CuPt-ordered In2AsSb in R3m was studied in PET-OMat-S (machine-learned potential), where its V/N equals 33.1 Å3/atom.

Within rSCAN, silicon carbide in #187 is found to have a N(E) within ~0.2 eV of E_F of 0.265 states/eV per atom and an average v_F of 11.48 10⁵ m/s.

Within PBEsol, CSi6Sn in #8 is found to have a theoretical VBM–CBM gap of 0.00 eV.

Al2NbRu in #119 was studied in PBEsol, where its theoretical VBM–CBM gap equals 0.00 eV.

LiMn4NaS8 in #216 (-0.5% biaxial strain in the (110) plane) was studied in PBEsol, where its maximum site-projected spin moment equals 2.505 Bohr magnetons, its ΔE vs. the undeformed cell equals 0.240 meV/atom and its mean biaxial stress (tension positive) equals -0.416 GPa.

Within MACE-MPA-0 (machine-learned potential), CoNbRu2 in #123 is found to have a V/N of 14.0 Å3/atom.

Within PW91, Cu2Se2Tl in #139 (-2.4% biaxial strain in the (100) plane) is found to have a theoretical VBM–CBM gap of 0.00 eV.

Within LDA, Si4TaTi3 in #47 is found to have an E_form of -0.54 eV/atom.